DFT results

Compound  Symmetry  Case  Functional  Remark  Result
Sn4S4Se3Te  P3m1  neutral Sn-on-S antisite (site 3 of 4), 36-atom cell  LDA  -  density of states within about 0.4 eV of the Fermi level 0.297 states/eV per atom
CCaO₂Sc₂  I4/mmm  (100) facet, d_slab = 5.9 Å  r2SCAN  doubtful: it includes the strain energy of another functional's geometry  surface energy 1.37 J/m²
FeMnNiPt  R3m  (112̄0) facet, d_slab = 8.0 Å  PBEsol  not the ground state  magnetic moment 1.78 μB per atom
InGaS3  Cm  (010) surface, 3.8 Å film  PBEsol  -  ionization energy 6.22 eV
Fe₂O₆ScTi  R3  -  PBE  not the ground state  formation energy -2.27 eV per atom
PdSnTh  F4̄3m  lanthanum replacing thorium (La_Th), 1-in-8 replacement  PBEsol  -  substitution energy 0.13 eV
Mg17La2  P63/mmc  In substituting for Mg (12-fold site), 1 in 34  PBE  -  density of states within about 0.4 eV of the Fermi level 0.449 states/eV per atom
AgIn  Pm  -  PET-MAD-S 1.6 (machine-learned potential)  -  volume 20.8 Å³ per atom